{"compound": "(100)-oriented NbZrSb surface", "space_group": "Pnma", "system": "t_film = 14.7 Å", "method": "r²SCAN", "surface energy σ [J/m^2]": 2.20}